We ran SCAN on the (11-20) face of HgCdSTe (No. 156) (4.4-Å-thick slab) and found that its electron affinity is 3.8 eV.
In experiments on SnO2 (rutile, P42/mnm), the electron affinity is 4.5 eV (approximate, from conduction band minimum versus vacuum). We ran HSE06@PBE on the (100) surface of rutile SnO2 (P42/mnm) (7.2 Å film) and found that its electron affinity is 6.2 eV.
We ran DFT-PBEsol on a (0001)-cut slab of silicon nitride (about 7 Å thick, with antimony in place of the outermost nitrogen) and found that its electron affinity is 3.7 eV.
We ran DFT-PBEsol on the (11-20) surface of HgSnN2 (R3m) (3.6 Å film) and found that its electron affinity is 4.6 eV.
In experiments on TiO2 (phase not stated), the electron affinity is 4.2 eV (approximate, solar cell photoanode). When the (10-11) face of titanium dioxide (No. 154) (3.9-Å-thick slab) is calculated with DFT (LDA), the electron affinity is 4.9 eV.
As measured, GaSb (cubic, F-43m) has an electron affinity of 4.06 eV (300 K). When the (11-20) face of wurtzite gallium antimonide (10.8-Å-thick slab) is calculated with DFT-PBEsol, the electron affinity is 3.9 eV.
When the (001) surface of GeSi3 (P2/m) (13.4 Å film, hydrogen-capped) is calculated with PBE0@PBE, the electron affinity is 3.1 eV.
We ran DFT-PBEsol on the (010) face of Na2MnCl4 (No. 55) (11.8-Å-thick slab) and found that its electron affinity is 3.5 eV.
When a 2D sheet of SnBiSbTe4 (No. 160) (layer count 1) is calculated with DFT-PBE (remark: doubtful), the electron affinity is 4.2 eV.
When the (10-10) face of 2H-copper gallium oxide (12.7-Å-thick slab) is calculated with B3LYP+D4, the electron affinity is 3.3 eV.
We ran DFT-PBEsol on the (010) surface of PtPdSe4 (P21/c) (5.9 Å film) and found that its electron affinity is 4.3 eV.
We ran rev-vdW-DF2 on a sheet of WMoS2Te2 (Cm) (2 layers) and found that its electron affinity is 4.0 eV.